{"formula": "tetragonal MgCu₂Ga", "sg": "#119", "xc": "DFT-LDA", "N(E) within ~0.2 eV of E_F [states/eV per atom]": 0.290, "Fermi velocity averaged over the Fermi surface [10⁵ m/s]": 9.099}